{"compound": "Co(0001) clean surface", "system": "reaction W(CO)5* → W(CO)4* + CO* (further dissociation; following W(CO)6 → W(CO)5* + CO*; the grafted W is bonded to three Co of the surface), 0.84 nm² surface cell", "method": "transition-state theory on RPBE//r²SCAN+rVV10", "remark": "not checked against measurements; the saddle may be that of another motion", "log10[k(100 °C)/s⁻¹], starting from the first state of the path": 9.6, "log10[k(200 °C)/s⁻¹], starting from the first state of the path": 10.4, "log10[k(300 °C)/s⁻¹], starting from the first state of the path": 10.9, "log10[k(400 °C)/s⁻¹], starting from the first state of the path": 11.2}
{"compound": "a-InGaZnO (In:Ga:Zn = 2:1:1)", "system": "O atom (bonded to 4 In; 3.32 Å from the defect) at two interstitial H from a split H2 (charge 0; as one H on metal and a hydroxyl; the metals nearest to either H are In at 1.7 Å, Zn at 2.5 Å, Ga at 2.6 Å, In at 2.6 Å and Ga at 3.0 Å)", "method": "LAK on r²SCAN geometries", "remark": "such values missed their lab check; a learned potential made the glass; the structure isn't a minimum in HSE06", "¹⁷O quadrupolar coupling constant C_Q [MHz]": 1.87}